MgCoMnO4 [Imma, #74] was studied in r2SCAN+U, where its density equals 4.60 g/cm³ and its energy above competing phases equals 37 meV/atom.